First-principles data

crystal, symmetry, system, theory, result
Rh2RuZr3, "P4/mmm, tetragonal", "Rh(Ru)^0 defect, 24-atom supercell", PBEsol, density of states within about 0.4 eV of the Fermi level 0.840 states/eV per atom
In4NAs3, "Amm2, orthorhombic", "Ge(As) defect (site 1 of 2), 1 out of 12", r²SCAN+rVV10, density of states within about 0.4 eV of the Fermi level 0.200 states/eV per atom
Cu3Ba4O6Se, "Im-3m, cubic", "Vac(Cu)^0 defect, 28-atom cell, chemical potentials of the pure elements", MACE-MPA-0 (machine-learned potential), formation energy 0.97 eV
Sc2YLaO6, "Pmn2_1, orthorhombic", -, HISS+SOC, electron effective mass 2.07 electron masses